Computed values

TaMo2CN2 [P-6m2] was studied in optB88-vdW, where its density of states within about 0.2 eV of the Fermi energy equals 0.332 states/eV per atom. A Li substitutional on Mg (Li_Mg) in MgRuIrGe [F-43m] (1 out of 8) was studied in r2SCAN meta-GGA (remark: doubtful), where its substitution energy E_sub equals 0.27 eV. Within r2SCAN+rVV10, a neutral Bi vacancy defect (Vac_Bi) in PbBi2S4 [R-3m] (28-atom supercell) is found to have a mean outward relaxation of the nearest neighbours around the defect of 0.139 angstrom and a maximum host-atom displacement of 0.284 angstrom. Y3Cu2Zn4(001) surface [C2/m] (22.7-Å-thick slab) was studied in r2SCAN meta-GGA, where its average nearest-neighbor distance equals 2.659 angstrom, its separation of the film's two opposite outermost atomic planes equals 20.85 angstrom and its shortest interatomic distance equals 2.468 angstrom. Within HSE06 hybrid DFT, the (110) surface of Ti2WRu [P4/mmm] (4.3 Å film) is found to have a work function of 4.16 eV. Within r2SCAN meta-GGA, Pb3Sn2SSe4 [I4/mmm] is found to have a formation energy from the elements of -0.57 eV atom⁻¹. The (110) surface of Mg2PdAu8 [C2/m] (3.9 Å film) was studied in DFT (PBEsol), where its surface energy equals 1.33 J/m^2. Within r2SCAN meta-GGA, ordered HgSe0.5Te0.5(110) surface [Pmn21] (4.0-Å-thick slab) is found to have an E_vac − E_VBM of 5.61 eV. A Br substitutional on S (Br_S) in Y4SeS2 [R-3m] (1 out of 8) was studied in DFT (PBEsol), where its density of states within about 0.4 eV of the Fermi energy equals 0.597 states/eV per atom. A Zn substitutional on Cu (Zn_Cu) in YbCuSb [P63/mmc] (1 out of 8) was studied in DFT (PBEsol), where its substitution energy E_sub equals 0.41 eV. Within DFT (PBEsol), a neutral In-on-P antisite defect (In_P) (4-fold site) in In2BNP2 [P3m1] (24-atom supercell, referenced to the pure elements) is found to have an E_form of 1.06 eV. Within MACE-MPA-0 (machine-learned potential), NbCr6SnGe5 [P-6m2] is found to have a Debye temperature Θ_D from the average sound velocity of 387.0 K. BaBiAgSSe2 [Cmcm] was studied in r2SCAN meta-GGA, where its cell volume per atom equals 26.9 Å3/atom. FeRu4Co4Ni [P4/m] was studied in MACE-MPA-0 (machine-learned potential), where its formation energy from the elements equals 0.21 eV atom⁻¹. Within r2SCAN+rVV10, NaFeP(101) surface [P4/nmm] (9.8-Å-thick slab) is found to have a density of states within about 0.2 eV of the Fermi energy of 0.425 states/eV per atom, a spin polarization ratio near the Fermi energy of 48.30 % and a highest spin magnetic moment among all atomic sites of 2.379 μ_B. A P substitutional on O (P_O) (site 3 of 5) in magnesium chromate [C2/m] (1 out of 32) was studied in r2SCAN+rVV10, where its net magnetic moment of the simulation cell (spin only) equals 3 μ_B and its highest spin magnetic moment among all atomic sites equals 0.813 μ_B. In substituting for Bi in Y6CuBi2 [P31m] (1 in 6) was studied in r2SCAN meta-GGA (remark: doubtful: two programs disagree under PBEsol), where its density of states within about 0.4 eV of the Fermi energy equals 0.690 states/eV per atom and its net magnetic moment of the simulation cell (spin only) equals 14.62 μ_B. Within MACE-MPA-0 (machine-learned potential), ordered Hf0.5Zr0.5O2 [Pc] is found to have a formation energy from the elements of -3.61 eV atom⁻¹. Within HSE06 hybrid DFT, LaRhIn2(001) surface [Cmcm] (4.0-Å-thick slab) is found to have a theoretical band gap E_g of 0.00 eV. Within HSE06 hybrid DFT, Cs2In2As2O(010) surface [C2/m] (4.3-Å-thick slab) is found to have a theoretical smallest direct gap of 1.393 eV. An Al substitutional on Ge (Al_Ge) in Hf2PdGe2 [P4/mbm] (1 out of 12) was studied in DFT (PBEsol), where its density of states within about 0.4 eV of the Fermi energy equals 0.408 states/eV per atom. Within r2SCAN meta-GGA, TiRu2Pt2Al3(110) surface [P4mm] (8.7-Å-thick slab) is found to have a surface energy of 1.84 J/m^2. Zr2Rh2In [P4/mbm] was studied in HSE12, where its density of states within about 0.4 eV of the Fermi energy equals 0.456 states/eV per atom. Within optB88-vdW, a neutral Y-on-Rh antisite (9-fold site) in Y3Rh4In7 [P-1] (28-atom cell, from the pure elements) (remark: doubtful: it includes the strain energy of another functional's geometry) is found to have an E_form of 1.76 eV.